compound	symmetry	method	orbital-resolved DOS at E$_{F}$ for Y 4d (eV⁻¹ per Y atom)	orbital-resolved DOS at E$_{F}$ for Cu 3d (eV⁻¹ per Cu atom)	orbital-resolved DOS at E$_{F}$ for Ga 4s (eV⁻¹ per Ga atom)	orbital-resolved DOS at E$_{F}$ for Ga 4p (eV⁻¹ per Ga atom)	orbital-resolved DOS at E$_{F}$ for Ge 4s (eV⁻¹ per Ge atom)	orbital-resolved DOS at E$_{F}$ for Ge 4p (eV⁻¹ per Ge atom)
Y$_{2}$Cu$_{4}$Ga$_{3}$Ge	P$\bar{4}$m2	r²SCAN	0.74	0.12	0.049	0.42	0.043	0.24